Simulation summary

| formula | space group | functional | heat of formation [eV atom⁻¹] |
|---|---|---|---|
| Y2Rh5InB2 | P4/mbm | r2SCAN meta-GGA | -0.85 |
| LuCo2CmO6 | Pmc21 | r2SCAN+U | -2.49 |
| Ag2CdIBr3 | P1 | r2SCAN+rVV10 | -0.58 |
| Pr2Ir3Ge5 | Ibam | r2SCAN meta-GGA | -0.81 |